Calculated properties

r²SCAN+rVV10 gives the reaction Ga(C2H5)3(g) → Ga(C2H5)2* + C2H5* (dissociative adsorption; Ga(C2H5)2 goes to the Sb atom and C2H5 to the Al atom) at two bonded surface atoms (bare Al and bare Sb) on bare AlSb(110) (1.61 nm² cell) a length of the new Ga-Sb bond in the product of 2.61 Å and a length of the new C-Al bond in the product of 1.98 Å.